DFT results

Compound & Case & Theory & Remark & Result \\
\hline
bare copper(111) & reaction HfCp(NMe2)3 → Hf(C5H5)(NMe2)2* + NMe2* (HfCp(NMe2)3 = (cyclopentadienyl)tris(dimethylamido)hafnium) at a full inhibitor layer of benzotriazole (bound by benzotriazole → C6H4N3* + ½ H2; 4.7 per nm²), less one molecule per cell,, supercell area 1.48 nm², p_gas = 10 Pa & transition-state theory on r²SCAN+rVV10 & not checked against measurements; a surface atom is drawn up, over an unknown barrier; from a constrained structure, not a true saddle; the final products' energy is unknown; the inhibitors move aside, over an unknown barrier; with estimated vibrations & log10(r_net / s⁻¹) per site at 150 °C, competing reactions neglected -34.6; log10(r_net / s⁻¹) per site at 250 °C, competing reactions neglected -29.1; log10(r_net / s⁻¹) per site at 350 °C, competing reactions neglected -25.3 \\
bare Ru(0001) & reaction Ru(tmm)(CO)3 → C7H5O3Ru* + H* (by C-H scission; Ru(tmm)(CO)3 = tricarbonyl(trimethylenemethane)ruthenium) at a full inhibitor layer of 1,2,4-triazole (bound by triazole → C2H3N3*; 3.8 per nm²), 1.57 nm² cell, gas at 10 Pa & transition-state theory on r²SCAN+rVV10 & not checked against measurements; assumes that the H is carried off; with estimated vibrations & log10(r_net / s⁻¹) per site at 150 °C, competing reactions neglected -5.7; log10(r_net / s⁻¹) per site at 250 °C, competing reactions neglected -4.8; log10(r_net / s⁻¹) per site at 350 °C, competing reactions neglected -4.2 \\
amorphous HfO2 surface with an OH density of 6.7 nm⁻² & reaction [C5H13O2Si]* + HfCp(NMe2)3 → NMe2* + [C5H13O2Si]Hf(C5H5)(NMe2)2* (HfCp(NMe2)3 = (cyclopentadienyl)tris(dimethylamido)hafnium) at a full inhibitor layer of trimethoxy(propyl)silane (bound by Si(nPr)(OMe)3 + H* → SiC5H13O2* + CH4O; 2.5 per nm²), supercell area 1.19 nm², p_gas = 10 Pa & transition-state theory on r²SCAN+rVV10 & not checked against measurements; from a constrained structure, not a true saddle; one patch of a glass that a learned potential made; the final products' energy is unknown; with estimated vibrations & log10(r_net / s⁻¹) per site at 150 °C, competing reactions neglected -34.6; log10(r_net / s⁻¹) per site at 250 °C, competing reactions neglected -29.3; log10(r_net / s⁻¹) per site at 350 °C, competing reactions neglected -25.8 \\
bare tungsten(110) & reaction [C2H5O]* + HfI4 → I* + [C2H5O]HfI3 at a full inhibitor layer of ethanol (bound by EtOH → C2H5O* + ½ H2; 6.7 per nm²), less one molecule per cell,, supercell area 1.48 nm², p_gas = 10 Pa & transition-state theory on r²SCAN+rVV10 & not checked against measurements; a lower path may exist; from a constrained structure, not a true saddle; the reference layer relaxed to a lower form; the separated products may be too high; the top may be a constrained point on the way into the layer; with estimated vibrations & log10(r_net / s⁻¹) per site at 150 °C, competing reactions neglected -15.2; log10(r_net / s⁻¹) per site at 250 °C, competing reactions neglected -12.5; log10(r_net / s⁻¹) per site at 350 °C, competing reactions neglected -10.7 \\
dried amorphous SiO2, with strained, exposed Si and 1.4 free OH per nm² & reaction GeCl4 → GeCl3* + Cl*, 1.45 nm² cell, gas at 10 Pa & transition-state theory on optB88-vdW//r²SCAN+rVV10 & r2SCAN+rVV10 missed its lab check on sticking probabilities; one patch of a glass that a learned potential made; the product can fall back, so it assumes a further step that takes 1 s; the slab has a lower form; with estimated vibrations & log10(r_net / s⁻¹) per site at 150 °C, competing reactions neglected -1.8; log10(r_net / s⁻¹) per site at 250 °C, competing reactions neglected -3.9; log10(r_net / s⁻¹) per site at 350 °C, competing reactions neglected -5.3; log10(r_net / s⁻¹) per site at 450 °C, competing reactions neglected -6.3 \\
amorphous Si3N4, surface groups: 4.3 NH2/nm² + 4.3 NH/nm² & reaction N-[C2H6ClSi]* + MoCl5 → N-MoCl4* + [C2H6ClSi]Cl at a full inhibitor layer of dichlorodimethylsilane (bound by SiMe2Cl2 + H* → SiC2H6Cl* + HCl; 2.6 per nm²), less one molecule per cell,, supercell area 1.16 nm², p_gas = 10 Pa & transition-state theory on HSE06-D3(BJ)//r²SCAN+rVV10 & not checked against measurements; a structure isn't fully relaxed; from a constrained structure, not a true saddle; its edge-sharing tetrahedra may be unusually reactive; one patch of a glass that a learned potential made; the final products' energy is unknown; the slab has a lower form; with estimated vibrations & log10(r_net / s⁻¹) per site at 250 °C, competing reactions neglected -32.8; log10(r_net / s⁻¹) per site at 400 °C, competing reactions neglected -25.9; log10(r_net / s⁻¹) per site at 550 °C, competing reactions neglected -21.6 \\
bare (100) face of TiN & reaction [C4H7O]* + Hf(NMe2)4 → NMe2* + [C4H7O]Hf(NMe2)3* (Hf(NMe2)4 = tetrakis(dimethylamido)hafnium) at a full inhibitor layer of butanal (bound by butanal → C4H7O* + ½ H2; 5.6 per nm²), supercell area 1.78 nm², p_gas = 10 Pa & transition-state theory on rev-vdW-DF2//r²SCAN+rVV10 & not checked against measurements; from a constrained structure, not a true saddle; the final products' energy is unknown; with estimated vibrations & log10(r_net / s⁻¹) per site at 150 °C, competing reactions neglected -47.7; log10(r_net / s⁻¹) per site at 250 °C, competing reactions neglected -40.0; log10(r_net / s⁻¹) per site at 350 °C, competing reactions neglected -34.8 \\
bare molybdenum(110) & reaction GaCl3 → GaCl2* + Cl* at a full inhibitor layer of (dimethylamino)trimethylsilane (bound by SiMe3(NMe2) → SiC5H14N* + ½ H2; 2.0 per nm²), less one molecule per cell,, supercell area 1.54 nm², p_gas = 10 Pa & transition-state theory on r²SCAN+rVV10 & not checked against measurements; an upper limit; other bonds change too; with estimated vibrations & log10(r_net / s⁻¹) per site at 150 °C, competing reactions neglected 4.3; log10(r_net / s⁻¹) per site at 250 °C, competing reactions neglected 4.2; log10(r_net / s⁻¹) per site at 350 °C, competing reactions neglected 4.2 \\
amorphous Al2O3 surface with an OH density of 7.2 nm⁻² & reaction [C2H3O2]* + WCl5 → Cl* + [C2H3O2]WCl4* at a full inhibitor layer of acetic acid (bound by AcOH + OH* → C2H3O2* + H2O; 5.4 per nm²), supercell area 1.11 nm², p_gas = 10 Pa & transition-state theory on HSE06-D3(BJ)//r²SCAN+rVV10 & not checked against measurements; from a constrained structure, not a true saddle; one patch of a glass that a learned potential made; other bonds change too; the product can fall back, so it assumes a further step that takes 1 s; the reference layer relaxed to a lower form; the slab has a lower form; with estimated vibrations & log10(r_net / s⁻¹) per site at 250 °C, competing reactions neglected -12.3; log10(r_net / s⁻¹) per site at 400 °C, competing reactions neglected -12.5; log10(r_net / s⁻¹) per site at 550 °C, competing reactions neglected -12.8 \\